DFT results

monolayer SnS2 supported by a polar CuBiP2S6 monolayer, polar dipole away from SnS2 → toward SnS2, √3×√3 on 1×1 rotated 30°, polar layer strained by rev-vdW-DF2 (remark: not checked against measurements) => change in total energy per unit area -1.18 meV/Å², change in the electrostatic potential step ΔV (vacuum above minus vacuum below) 0.605 V, change in the SnS2 conduction band edge measured from the polar layer's conduction band edge -0.351 eV, mean electrostatic potential shift Δφ at the atoms of SnS2 minus that at the atoms of the polar layer 0.346 V
1L H-MoTe2 on polar 1L CuInP2S6, √3×√3 on 1×1 cells, rotated by 30°, the polar layer strained to fit, as the polar layer's dipole switches from away from H-MoTe2 to toward it by rev-vdW-DF2 (remark: not checked against measurements; sensitive to the choice of valence shells) => change in total energy per unit area -1.49 meV/Å²
monolayer WSe2 supported by a polar CuBiP2Se6 monolayer, 2×2 overlayer on a 1×1 polar layer strained to match it, going from the state polarized away from WSe2 to the state polarized toward it by HSE06-D3(BJ) on r2SCAN+rVV10 geometries (remark: not checked against measurements; probably too large, from the D3 term) => change in total energy per unit area -2.84 meV/Å²